Simulation summary

- PdNi2Ge4 (R-3m), biaxially strained by +4.5% in the (0001) plane, cell otherwise fixed: DFT (r2SCAN) mean nearest-neighbour distance 2.504 angstrom, smallest first-neighbour distance of germanium 2.446 angstrom, longest Ge bond length in the first coordination shell 3.049 angstrom
- Cs3TeO4F (P-43m), biaxially strained by +3% in the (111) plane, cell otherwise fixed: DFT (r2SCAN) mean nearest-neighbour distance 2.392 angstrom, longest F bond length in the first coordination shell 3.207 angstrom
- CaBeF4 (I41/a), +1.8% shear strain between [110] and [001]: DFT (r2SCAN) mean nearest-neighbour distance 1.692 angstrom, smallest first-neighbour distance of calcium 2.333 angstrom, longest Ca bond length in the first coordination shell 2.410 angstrom
- SrIn2P2 (R-3m), cell parameters taken from CaIn2P2: DFT (r2SCAN) mean nearest-neighbour distance 2.676 angstrom, average nearest-neighbor distance at the 6-coordinate Sr site 3.010 angstrom
- BiTe (Fm-3m), cell parameters taken from InTe: DFT (r2SCAN) mean nearest-neighbour distance 3.114 angstrom, average nearest-neighbor distance at the 6-coordinate Bi site 3.114 angstrom
- W2ZrMoS8 (P3m1), cell parameters taken from W2TiMoS8: r²SCAN+rVV10 mean nearest-neighbour distance 2.432 angstrom, average nearest-neighbor distance at the 6-coordinate Zr site 2.492 angstrom
- TiSn2Se6 (P-31m), on the lattice of TiSn2S6: r²SCAN+D3(BJ) mean nearest-neighbour distance 2.570 angstrom, average nearest-neighbor distance at the 3-coordinate Se site 2.616 angstrom
- AgGa2SbTe2 (I-4m2), cell parameters taken from AgGa2AsTe2: DFT (r2SCAN) mean nearest-neighbour distance 2.610 angstrom, average nearest-neighbor distance at the 4-coordinate Sb site 2.583 angstrom